When Cu3Ga7Gd [R-3c] is calculated with PBE+U, the net spin moment is 0.65 Bohr magnetons per atom.